Calculated properties

* LaAg3Si2 in C2/m: r2SCAN bare intraband plasma frequency ħω_p 3.56 eV, minimum unscreened ħω_p over polarizations 2.63 eV, lowest plasmon energy 12.77 eV, solar absorptance of an opaque sample 46 %, light transmittance τv of a 10 nm layer 29 %, width of the hyperbolic frequency range 0.00 eV
* β-ZrNiH in Cmcm: r2SCAN bare intraband plasma frequency ħω_p 4.63 eV, minimum unscreened ħω_p over polarizations 2.70 eV, lowest plasmon energy 13.08 eV, negative of the ratio of the real to the imaginary part of the permittivity at 633 nm 0.08, solar absorptance of an opaque sample 41 %, light transmittance τv of a 10 nm layer 22 %
* Ce2YRu2 in C2/c: r2SCAN bare intraband plasma frequency ħω_p 2.07 eV, minimum unscreened ħω_p over polarizations 1.85 eV, lowest plasmon energy 13.05 eV, solar absorptance of an opaque sample 45 %, light transmittance τv of a 10 nm layer 19 %, width of the hyperbolic frequency range 0.00 eV
* orthorhombic Sc₆Zn₂Al in Immm: r2SCAN bare intraband plasma frequency ħω_p 1.55 eV, minimum unscreened ħω_p over polarizations 1.32 eV, lowest plasmon energy 13.27 eV, negative of the ratio of the real to the imaginary part of the permittivity at 633 nm 0.32, solar absorptance of an opaque sample 41 %, light transmittance τv of a 10 nm layer 31 %
* CaRhIrP2 in C2/m: r2SCAN bare intraband plasma frequency ħω_p 3.53 eV, minimum unscreened ħω_p over polarizations 2.17 eV, lowest plasmon energy 19.39 eV, solar absorptance of an opaque sample 52 %, light transmittance τv of a 10 nm layer 36 %, width of the hyperbolic frequency range 0.00 eV
* cubic PdAgZn₂ in Fm3̄m: r2SCAN bare intraband plasma frequency ħω_p 9.01 eV, negative of the ratio of the real to the imaginary part of the permittivity at 633 nm 10, solar absorptance of an opaque sample 15 %, light transmittance τv of a 10 nm layer 67 %, average interband ε₂ between 800 and 2500 nm 2.7
* orthorhombic NbWNi₆ in Pmm2: r2SCAN bare intraband plasma frequency ħω_p 3.29 eV, minimum unscreened ħω_p over polarizations 2.40 eV, lowest plasmon energy 10.09 eV, solar absorptance of an opaque sample 40 %, light transmittance τv of a 10 nm layer 11 %, width of the hyperbolic frequency range 0.00 eV
* Zr4In3 in P6/mmm: r2SCAN bare intraband plasma frequency ħω_p 3.80 eV, minimum unscreened ħω_p over polarizations 3.02 eV, lowest plasmon energy 14.59 eV, negative of the ratio of the real to the imaginary part of the permittivity at 633 nm 0.03, solar absorptance of an opaque sample 43 %, light transmittance τv of a 10 nm layer 24 %
* orthorhombic Sr₃Ni₃Zn in Cmcm: r2SCAN bare intraband plasma frequency ħω_p 2.65 eV, minimum unscreened ħω_p over polarizations 2.28 eV, lowest plasmon energy 9.39 eV, negative of the ratio of the real to the imaginary part of the permittivity at 633 nm 0.20, solar absorptance of an opaque sample 44 %, light transmittance τv of a 10 nm layer 33 %
* tetragonal VRh₆Sn in P4/mmm: r2SCAN bare intraband plasma frequency ħω_p 4.54 eV, minimum unscreened ħω_p over polarizations 3.74 eV, lowest plasmon energy 21.28 eV, negative of the ratio of the real to the imaginary part of the permittivity at 633 nm 0.31, solar absorptance of an opaque sample 29 %, light transmittance τv of a 10 nm layer 9 %
* tetragonal BaLa₂YRu in P4/mmm: r2SCAN bare intraband plasma frequency ħω_p 2.81 eV, lowest plasmon energy 9.87 eV, solar absorptance of an opaque sample 43 %, light transmittance τv of a 10 nm layer 24 %, width of the hyperbolic frequency range 0.00 eV, average interband ε₂ between 800 and 2500 nm 31
* La2PdSi3 in Imm2: r2SCAN bare intraband plasma frequency ħω_p 3.06 eV, minimum unscreened ħω_p over polarizations 2.84 eV, lowest plasmon energy 13.48 eV, solar absorptance of an opaque sample 49 %, light transmittance τv of a 10 nm layer 26 %, width of the hyperbolic frequency range 0.00 eV
* full-Heusler Fe₂VSn: r2SCAN bare intraband plasma frequency ħω_p 3.55 eV, lowest plasmon energy 19.34 eV, solar absorptance of an opaque sample 43 %, light transmittance τv of a 10 nm layer 18 %, average interband ε₂ between 800 and 2500 nm 31
* tetragonal Pd₂Cu₃Ag in P4/mmm: r2SCAN bare intraband plasma frequency ħω_p 5.90 eV, negative of the ratio of the real to the imaginary part of the permittivity at 633 nm 0.61, solar absorptance of an opaque sample 33 %, light transmittance τv of a 10 nm layer 29 %, width of the hyperbolic frequency range 0.00 eV, average interband ε₂ between 800 and 2500 nm 34
* monoclinic Sc₃Zn₂Al₄ in C2/m: r2SCAN bare intraband plasma frequency ħω_p 4.26 eV, minimum unscreened ħω_p over polarizations 3.98 eV, lowest plasmon energy 14.58 eV, solar absorptance of an opaque sample 45 %, light transmittance τv of a 10 nm layer 30 %, width of the hyperbolic frequency range 0.00 eV
* YSc2CuAl3Ge2 in Amm2: r2SCAN bare intraband plasma frequency ħω_p 3.46 eV, minimum unscreened ħω_p over polarizations 2.87 eV, lowest plasmon energy 15.69 eV, solar absorptance of an opaque sample 45 %, light transmittance τv of a 10 nm layer 20 %, width of the hyperbolic frequency range 0.00 eV
* LaPdO3 in R-3c: r2SCAN bare intraband plasma frequency ħω_p 3.58 eV, minimum unscreened ħω_p over polarizations 3.48 eV, lowest plasmon energy 12.00 eV, solar absorptance of an opaque sample 63 %, light transmittance τv of a 10 nm layer 57 %, width of the hyperbolic frequency range 0.00 eV
* orthorhombic W₆B₄C in Pbam: r2SCAN bare intraband plasma frequency ħω_p 3.33 eV, minimum unscreened ħω_p over polarizations 2.40 eV, solar absorptance of an opaque sample 38 %, light transmittance τv of a 10 nm layer 14 %, width of the hyperbolic frequency range 0.00 eV, average interband ε₂ between 800 and 2500 nm 50
* orthorhombic CaIrGe in Pnma: r2SCAN bare intraband plasma frequency ħω_p 3.58 eV, minimum unscreened ħω_p over polarizations 2.47 eV, lowest plasmon energy 16.36 eV, solar absorptance of an opaque sample 50 %, light transmittance τv of a 10 nm layer 34 %, width of the hyperbolic frequency range 0.00 eV
* CaPd4In in F-43m: r2SCAN bare intraband plasma frequency ħω_p 4.21 eV, lowest plasmon energy 8.74 eV, negative of the ratio of the real to the imaginary part of the permittivity at 633 nm 0.42, solar absorptance of an opaque sample 35 %, light transmittance τv of a 10 nm layer 22 %, average interband ε₂ between 800 and 2500 nm 45
* cubic Ba₆In₂N in Fm3̄m: r2SCAN bare intraband plasma frequency ħω_p 2.07 eV, lowest plasmon energy 7.55 eV, solar absorptance of an opaque sample 58 %, light transmittance τv of a 10 nm layer 48 %, average interband ε₂ between 800 and 2500 nm 14
* rhombohedral Y₂SnP in R3̄m: r2SCAN+rVV10 bare intraband plasma frequency ħω_p 3.66 eV, minimum unscreened ħω_p over polarizations 2.27 eV, lowest plasmon energy 15.25 eV, solar absorptance of an opaque sample 50 %, light transmittance τv of a 10 nm layer 40 %, width of the hyperbolic frequency range 0.00 eV
* tetragonal Sc₅Mg₂Pd₂Ga in P4/mbm: r2SCAN bare intraband plasma frequency ħω_p 2.73 eV, minimum unscreened ħω_p over polarizations 2.20 eV, lowest plasmon energy 12.23 eV, negative of the ratio of the real to the imaginary part of the permittivity at 633 nm 0.21, solar absorptance of an opaque sample 41 %, light transmittance τv of a 10 nm layer 29 %
* hexagonal CaY₂Au₆ in P6/mmm: r2SCAN bare intraband plasma frequency ħω_p 4.86 eV, minimum unscreened ħω_p over polarizations 3.78 eV, lowest plasmon energy 11.39 eV, negative of the ratio of the real to the imaginary part of the permittivity at 633 nm 0.76, solar absorptance of an opaque sample 36 %, light transmittance τv of a 10 nm layer 45 %
* Ca5PtAu2 in Pbam: r2SCAN bare intraband plasma frequency ħω_p 3.04 eV, minimum unscreened ħω_p over polarizations 2.60 eV, lowest plasmon energy 3.31 eV, width of the transparent region above the plasmon frequency 0.00 eV, negative of the ratio of the real to the imaginary part of the permittivity at 633 nm 0.83, solar absorptance of an opaque sample 37 %
* orthorhombic GaSbS in Cmc2₁: r2SCAN+rVV10 bare intraband plasma frequency ħω_p 5.19 eV, minimum unscreened ħω_p over polarizations 0.49 eV, lowest plasmon energy 2.97 eV, interband absorption onset energy 0.42 eV, width of the transparent region above the plasmon frequency 0.00 eV, solar absorptance of an opaque sample 43 %
* monoclinic CaGaGe in C2/m: r2SCAN bare intraband plasma frequency ħω_p 3.29 eV, minimum unscreened ħω_p over polarizations 2.80 eV, lowest plasmon energy 13.96 eV, solar absorptance of an opaque sample 48 %, light transmittance τv of a 10 nm layer 18 %, width of the hyperbolic frequency range 0.00 eV
* hexagonal Re₆IrPd in P6̄m2: r2SCAN bare intraband plasma frequency ħω_p 4.98 eV, minimum unscreened ħω_p over polarizations 4.61 eV, lowest plasmon energy 14.17 eV, solar absorptance of an opaque sample 40 %, light transmittance τv of a 10 nm layer 15 %, width of the hyperbolic frequency range 0.00 eV
* tetragonal BaMgPt₂Sn in I4̄m2: r2SCAN bare intraband plasma frequency ħω_p 4.72 eV, minimum unscreened ħω_p over polarizations 3.86 eV, lowest plasmon energy 11.36 eV, negative of the ratio of the real to the imaginary part of the permittivity at 633 nm 0.56, solar absorptance of an opaque sample 40 %, light transmittance τv of a 10 nm layer 44 %
* Sc6Rh5Al7 in P63/mcm: r2SCAN bare intraband plasma frequency ħω_p 2.03 eV, minimum unscreened ħω_p over polarizations 1.72 eV, lowest plasmon energy 16.82 eV, negative of the ratio of the real to the imaginary part of the permittivity at 633 nm 0.32, solar absorptance of an opaque sample 42 %, light transmittance τv of a 10 nm layer 29 %
* tetragonal Ni₅CuAl₂ in I4/mmm: r2SCAN bare intraband plasma frequency ħω_p 3.89 eV, minimum unscreened ħω_p over polarizations 3.73 eV, lowest plasmon energy 19.17 eV, negative of the ratio of the real to the imaginary part of the permittivity at 633 nm 0.46, solar absorptance of an opaque sample 35 %, light transmittance τv of a 10 nm layer 22 %
* tetragonal Nb₅RuPt₄ in P4/mmm: r2SCAN bare intraband plasma frequency ħω_p 5.75 eV, minimum unscreened ħω_p over polarizations 3.98 eV, lowest plasmon energy 13.19 eV, negative of the ratio of the real to the imaginary part of the permittivity at 633 nm 0.19, solar absorptance of an opaque sample 34 %, light transmittance τv of a 10 nm layer 15 %